compound; symmetry; functional; phonon-limited resistivity at 300 K [μΩ cm]; observed
ordered Ta₀.₅Nb₀.₅W; P2/m; r²SCAN; 7.8; -
AlCTi₂ MAX phase; P6₃/mmc; r²SCAN; 11.1; resistivity = 23 μΩ cm (300 K)